Calculated properties

crystal & symmetry & system & theory & remark & calculated band gap Eg [eV] \\
\hline
Hf2WAl3 & R-3m & +3% uniaxial strain along [0001], other dimensions held & AM05 & - & 0.0 \\
CaSnCl4 & C2/m & lattice parameters set to CaSnBr4 values & optB88-vdW & - & 3.0 \\
Ag3BiS2Te2 & C2 & - & HISS & doubtful & 0.4 \\
Cd4Zn2Se2Te3S & P1 & +2% biaxial strain in the (100) plane & PBEsol & - & 0.7 \\
Na2BaP2 & I4/mmm & - & WC & - & 0.0 \\
VTa2NbC4 & P4/mmm & lattice parameters set to TiTa2NbC4 values & r2SCAN & - & 0.0 \\
KZn4P2As & P4/mmm & - & DD-r²SCANH & - & 1.2 \\
Cs4BiAsSb4 & Fmm2 & - & r2SCAN & - & 0.5 \\